Computed values

Task: estimate the rev-vdW-DF2 result for the band of the Si-O stretch of OH bonded to Si (the lower in wavenumber of 2 such; one mode per cell) at the reacting site before the step O-H* + O-Ru(EtCp)* → (O)2Ru* + EtCpH (earlier: Ru(EtCp)(dmpd) binds at O-H and loses dmpd as Hdmpd; dmpd = 2,4-dimethylpentadienyl) on amorphous SiO2 with 4.1 OH per nm² (1.5 nm² cell) (remark: one small patch, and a learned potential made the glass).
Answer: mean length of the bonds involved in the stretch 1.652 Å

Q: What does r2SCAN+rVV10 give for the band of the Ge-N stretch of N bonded to two C and Ge (one mode per cell) at the reacting site after the step SiMe3(NMe2) → SiMe3* + NMe2* on bare p(2x2) Ge(100) slab with buckled Ge–Ge dimers (1.3 nm² supercell) (remark: the product may have lower forms)?
A: The mean length of the bonds involved in the stretch is 1.872 Å, the Cartesian force constant of the bonded pair projected onto the bond axis is 13.8 eV/Å² and the contribution of the assigned motion to the band is 60 %.

Task: estimate the RPBE//rev-vdW-DF2 result for the reaction CCCH2CH2C(O)O* + O* → CCCH2CHC(O)O* + OH* on the Ir(100) surface (remark: the barrier may be too low, as DFT didn't follow the whole path).
Answer: activation energy relative to the separately adsorbed reactants 1.61 eV

Q: What does r²SCAN give for non-polar orthorhombic (Pbcn) HfO2 with Ba on 6.25% of the cation sites and W on 6.25% of the cation sites (stress-free, one quasi-random Hf28Ba2W2O64 cell) (remark: not checked against measurements)?
A: The calculated band gap (counting any defect levels) is 3.25 eV.